Computed values

Cs₂TlPaF₈ (space group I4̄m2) was studied in r2SCAN, where its thallium electric field gradient (Vzz) equals -1.94 ×10²¹ V/m², its EFG asymmetry parameter η at the Tl site equals 0.00, its protactinium electric field gradient (Vzz) equals -0.45 ×10²¹ V/m², its EFG asymmetry parameter η at the Pa site equals 0.00, its fluorine electric field gradient (Vzz) equals 5.01 ×10²¹ V/m² and its EFG asymmetry parameter η at the F site equals 0.05.

Sc₆SiSe₅ (space group C2/m) was studied in r2SCAN, where its silicon electric field gradient (Vzz) equals 0.11 ×10²¹ V/m² and its EFG asymmetry parameter η at the Si site equals 0.67.

Within r2SCAN, ordered ZnGe₀.₅Si₀.₅P₂ (space group I4̄) is found to have a germanium electric field gradient (Vzz) of -0.24 ×10²¹ V/m², an EFG asymmetry parameter η at the Ge site of 0.00, a Ge quadrupolar coupling constant CQ (absolute value) of 1.14 MHz, a frequency of the uppermost Ge NQR line of 0.191 MHz, a silicon electric field gradient (Vzz) of 0.059 ×10²¹ V/m² and an EFG asymmetry parameter η at the Si site of 0.00.

Within r2SCAN+U, K₂CeGe₂O₆ (space group C2/m) is found to have a potassium electric field gradient (Vzz) of -1.00 ×10²¹ V/m², an EFG asymmetry parameter η at the K site of 0.30, a K quadrupolar coupling constant CQ (absolute value) of 1.46 MHz, a frequency of the uppermost K NQR line of 0.739 MHz, a cerium electric field gradient (Vzz) of -3.81 ×10²¹ V/m² and an EFG asymmetry parameter η at the Ce site of 0.92.

LuCrO₄ (space group I4₁22) was studied in r2SCAN+U, where its lutetium electric field gradient (Vzz) equals 9.05 ×10²¹ V/m², its EFG asymmetry parameter η at the Lu site equals 0.36, its Lu quadrupolar coupling constant CQ (absolute value) equals 764 MHz, its frequency of the uppermost Lu NQR line equals 161 MHz, its chromium electric field gradient (Vzz) equals 10.7 ×10²¹ V/m² and its EFG asymmetry parameter η at the Cr site equals 0.52.

Within r2SCAN, Sr2Zn5Sn (space group Cmcm) is found to have a tin electric field gradient (Vzz) of -10.1 ×10²¹ V/m² and an EFG asymmetry parameter η at the Sn site of 0.06.

Within r2SCAN+rVV10, Y4Bi2AsP (space group P2/m) is found to have an arsenic electric field gradient (Vzz) of -1.53 ×10²¹ V/m², an EFG asymmetry parameter η at the As site of 0.29, an As quadrupolar coupling constant CQ (absolute value) of 11.5 MHz, a frequency of the uppermost As NQR line of 5.82 MHz, a phosphorus electric field gradient (Vzz) of -0.65 ×10²¹ V/m² and an EFG asymmetry parameter η at the P site of 0.31.

Mg₈Ir₂Sn (space group Immm) was studied in r2SCAN, where its tin electric field gradient (Vzz) equals 8.65 ×10²¹ V/m² and its EFG asymmetry parameter η at the Sn site equals 0.67.

BaNiTeO6 (space group P312) was studied in r2SCAN+U, where its barium electric field gradient (Vzz) equals -18.7 ×10²¹ V/m², its EFG asymmetry parameter η at the Ba site equals 0.00, its Ba quadrupolar coupling constant CQ (absolute value) equals 107 MHz, its frequency of the uppermost Ba NQR line equals 53.3 MHz, its nickel electric field gradient (Vzz) equals 1.75 ×10²¹ V/m² and its EFG asymmetry parameter η at the Ni site equals 0.00.

Within r2SCAN+U, CsMnPuCl6 (space group P312) is found to have a cesium electric field gradient (Vzz) of -4.62 ×10²¹ V/m², an EFG asymmetry parameter η at the Cs site of 0.09, a Cs quadrupolar coupling constant CQ (absolute value) of 0.383 MHz, a frequency of the uppermost Cs NQR line of 0.082 MHz, a manganese electric field gradient (Vzz) of -0.30 ×10²¹ V/m² and an EFG asymmetry parameter η at the Mn site of 0.73.

Within r2SCAN+rVV10, CH₈CuN₂O₅P₂ (space group C2/c) is found to have a nitrogen electric field gradient (Vzz) of -7.71 ×10²¹ V/m², an EFG asymmetry parameter η at the N site of 0.30, a N quadrupolar coupling constant CQ (absolute value) of 3.81 MHz, a frequency of the uppermost N NQR line of 3.15 MHz, a copper electric field gradient (Vzz) of -18.4 ×10²¹ V/m² and an EFG asymmetry parameter η at the Cu site of 0.09.

Within r2SCAN, Ti₃RhC₂ (space group P6₃/mmc) is found to have a rhodium electric field gradient (Vzz) of 14.7 ×10²¹ V/m², an EFG asymmetry parameter η at the Rh site of 0.00, a carbon electric field gradient (Vzz) of 0.31 ×10²¹ V/m² and an EFG asymmetry parameter η at the C site of 0.00.

Mg3Al (space group I4/mmm) was studied in r2SCAN, where its aluminum electric field gradient (Vzz) equals 0.60 ×10²¹ V/m², its EFG asymmetry parameter η at the Al site equals 0.00, its Al quadrupolar coupling constant CQ (absolute value) equals 2.14 MHz and its frequency of the uppermost Al NQR line equals 0.642 MHz.

Within r2SCAN, ZrRhPdZn (space group I4̄m2) is found to have a zirconium electric field gradient (Vzz) of -1.37 ×10²¹ V/m², an EFG asymmetry parameter η at the Zr site of 0.00, a Zr quadrupolar coupling constant CQ (absolute value) of 5.81 MHz, a frequency of the uppermost Zr NQR line of 1.74 MHz, a rhodium electric field gradient (Vzz) of 1.98 ×10²¹ V/m² and an EFG asymmetry parameter η at the Rh site of 0.00.

Within r2SCAN+U+rVV10, NiO2 (space group P63mc) is found to have a nickel electric field gradient (Vzz) of -2.04 ×10²¹ V/m², an EFG asymmetry parameter η at the Ni site of 0.00, a Ni quadrupolar coupling constant CQ (absolute value) of 7.98 MHz and a frequency of the uppermost Ni NQR line of 3.99 MHz.

Ti3V2W(PO4)6 (space group R3) was studied in r2SCAN+U, where its tungsten electric field gradient (Vzz) equals 3.60 ×10²¹ V/m² and its EFG asymmetry parameter η at the W site equals 0.00.

Pd₉Ga₂Bi (space group P4/mmm) was studied in r2SCAN, where its gallium electric field gradient (Vzz) equals -0.17 ×10²¹ V/m², its EFG asymmetry parameter η at the Ga site equals 0.00, its Ga quadrupolar coupling constant CQ (absolute value) equals 0.714 MHz, its frequency of the uppermost Ga NQR line equals 0.357 MHz, its bismuth electric field gradient (Vzz) equals 8.78 ×10²¹ V/m² and its EFG asymmetry parameter η at the Bi site equals 0.00.

Cs2SrPa2O7 (space group I4/mmm) was studied in r2SCAN, where its cesium electric field gradient (Vzz) equals 3.04 ×10²¹ V/m², its EFG asymmetry parameter η at the Cs site equals 0.00, its Cs quadrupolar coupling constant CQ (absolute value) equals 0.252 MHz, its frequency of the uppermost Cs NQR line equals 0.054 MHz, its strontium electric field gradient (Vzz) equals -0.32 ×10²¹ V/m² and its EFG asymmetry parameter η at the Sr site equals 0.00.

Sr₃Fe₂Ge₃O₁₂ (space group Ia3̄d) was studied in r2SCAN+U, where its germanium electric field gradient (Vzz) equals -3.04 ×10²¹ V/m², its EFG asymmetry parameter η at the Ge site equals 0.01, its Ge quadrupolar coupling constant CQ (absolute value) equals 14.4 MHz, its frequency of the uppermost Ge NQR line equals 2.40 MHz, its oxygen electric field gradient (Vzz) equals 10.6 ×10²¹ V/m² and its EFG asymmetry parameter η at the O site equals 0.32.

ordered Sr₀.₅Ca₀.₅Pt₄B (space group P6/mmm) was studied in r2SCAN, where its strontium electric field gradient (Vzz) equals 8.51 ×10²¹ V/m², its EFG asymmetry parameter η at the Sr site equals 0.00, its Sr quadrupolar coupling constant CQ (absolute value) equals 62.7 MHz, its frequency of the uppermost Sr NQR line equals 10.5 MHz, its calcium electric field gradient (Vzz) equals 2.22 ×10²¹ V/m² and its EFG asymmetry parameter η at the Ca site equals 0.00.

Within r2SCAN+rVV10, RbGaBr3 (space group P21/c) is found to have a rubidium electric field gradient (Vzz) of -2.04 ×10²¹ V/m², an EFG asymmetry parameter η at the Rb site of 0.89, a Rb quadrupolar coupling constant CQ (absolute value) of 6.59 MHz, a frequency of the uppermost Rb NQR line of 3.71 MHz, a gallium electric field gradient (Vzz) of -9.02 ×10²¹ V/m² and an EFG asymmetry parameter η at the Ga site of 0.26.

BaRh₂Ga₉ (space group P6/mmm) was studied in r2SCAN, where its barium electric field gradient (Vzz) equals -0.18 ×10²¹ V/m², its EFG asymmetry parameter η at the Ba site equals 0.00, its Ba quadrupolar coupling constant CQ (absolute value) equals 1.05 MHz, its frequency of the uppermost Ba NQR line equals 0.527 MHz, its rhodium electric field gradient (Vzz) equals -1.80 ×10²¹ V/m² and its EFG asymmetry parameter η at the Rh site equals 0.00.

Within r2SCAN, ordered Hf₀.₅Ti₁.₅CAs (space group P3m1) is found to have a hafnium electric field gradient (Vzz) of 1.55 ×10²¹ V/m², an EFG asymmetry parameter η at the Hf site of 0.00, a Hf quadrupolar coupling constant CQ (absolute value) of 126 MHz and a frequency of the uppermost Hf NQR line of 27.0 MHz.

Within r2SCAN, MnPdRhO₆ (space group P3̄1c) is found to have a manganese electric field gradient (Vzz) of 0.30 ×10²¹ V/m², an EFG asymmetry parameter η at the Mn site of 0.00, a Mn quadrupolar coupling constant CQ (absolute value) of 2.36 MHz, a frequency of the uppermost Mn NQR line of 0.709 MHz, a rhodium electric field gradient (Vzz) of 11.9 ×10²¹ V/m² and an EFG asymmetry parameter η at the Rh site of 0.00.